First-principles data

| Compound | System | Theory | Remark | Result |
|---|---|---|---|---|
| Ca-doped polar orthorhombic ZrO₂ (Pca2₁) with Ca on 3.12% of cation sites and charge-compensating vacancies on 1.56% of O sites | epitaxially strained to the (001) plane of the polar phase at -3% biaxial strain, in its own lowest-energy orientation, single Zr₃₁CaO₆₃ SQS | HSE06 on r2SCAN+rVV10 geometries | not checked against measurements | calculated bandgap energy (counting any defect levels) 5.09 eV |
| B1-phase AlN with Dy occupying 16.7% of cation sites | 0 GPa, Al₄₀Dy₈N₄₈ quasirandom supercell, single configuration | r2SCAN meta-GGA | the same calculation in HSE06 missed its lab check; 4f levels left out | calculated bandgap energy (counting any defect levels) 2.50 eV |
| Ca-doped SrTiO₃ perovskite (5 Ca replacing Sr per 8 f.u.) | one quasi-random cell, stress-free, space group Pm | DD-PBE0 on r2SCAN+rVV10 geometries | not checked against measurements | calculated bandgap energy 3.80 eV |
| Sr-doped tetragonal (P42/nmc) ZrO₂ with Sr on 6.25% of cation sites and compensating vacancies on 3.12% of O sites | 0 GPa, Zr₃₀Sr₂O₆₂ quasirandom supercell, single configuration | HSE06 on r2SCAN+rVV10 geometries | not checked against measurements | calculated bandgap energy (counting any defect levels) 5.68 eV |